compound; space group; theory; E_form [eV atom⁻¹]
NiIrGa3; P3m1, trigonal; r2SCAN+rVV10; -0.43
KPb4Sn10MoTe16; P4/mmm; r2SCAN+rVV10; -0.35